| Crystal | Space group | Case | Functional | Remark | Density of states N(E) averaged over approximately EF ± 0.2 eV [states/eV per atom] |
|---|---|---|---|---|---|
| Zn2Al5 | C2/m | - | rSCAN | - | 0.353 |
| NiAgAl2(010) | C2/m | 7.1 Å film | DFT-PBE | - | 0.664 |
| Ti2CN(110) | P4/mmm | 6.4 Å film | DFT-PBEsol | - | 0.308 |
| Hf3SSe3Te2 | Cm | - | rev-vdW-DF2 | - | 0.159 |
| LuNi2B2C | I4/mmm | - | DFT-PBE | - | 0.495 |
| Cs2GeCS | P-6m2 | (11-20) surface, 5.4 Å film | DFT-PBEsol | doubtful: the cells may differ in a second way, such as a distortion that only some of them made, so their differences needn't come from the stated change | 1.043 |
| TiN | - | (11-20) film, about 7 Å thick, with Mo for the outermost Ti | DFT-PBEsol | - | 0.671 |
| AuGa | Pnma | - | RPBE | - | 0.257 |